* Pd5InSe (No. 123), point defect Te_Se, on 1 of 4 sublattice sites: r2SCAN-L density of states within about 0.4 eV of the Fermi level 0.418 states/eV per atom
* Tl2LiAgIBrCl2 (No. 25): vdW-DF-C09 hole mass (harmonic mean over directions) 0.444 m_e
* LaNiAuSn2 (No. 67), point defect Bi_Sn (5-fold site), on 1 of 12 sublattice sites: PET-MAD-S 1.6 (machine-learned potential) substitution energy 0.4 eV
* Al2S3 (I41md), neutral S vacancy (2-fold site), 40-atom cell, S-rich: DFT (r2SCAN) defect formation energy 3.6 eV
* TiCl2 (No. 160), two-dimensional (2D) nanosheet, N = 4 layers: HSE06+D3(BJ) (remark: doubtful) electron affinity 3.2 eV
* (100) Ba2HgAsBi surface (No. 36), film thickness 4.8 Å: HSE12 computed band gap 1.3 eV
* Mn3FeNi12 (No. 65), neutral point defect V_Mn (site 1 of 2), calculated in a cell of 32 atoms: r2SCAN+rVV10 density of states within about 0.4 eV of the Fermi level 0.664 states/eV per atom, spin polarisation near the Fermi level -43.81 %, net spin moment of the cell 40.09 μB, largest spin moment on one atom 3.667 μB
* TiAl2 (No. 139), neutral point defect V_Ti, supercell of 27 atoms, under titanium-rich conditions: DFT (r2SCAN) defect formation energy 2.0 eV